Task: estimate the DFT-PBEsol result for B at the Σ13 (431) symmetric tilt boundary with a [-111] tilt axis in bcc molybdenum (solute concentration per unit boundary area: 0.99 nm⁻²) (remark: the same calculation in r2SCAN missed its lab check).
Answer: E_seg at the most stable site (reference: most stable site in bulk Mo, negative = bound) -2.59 eV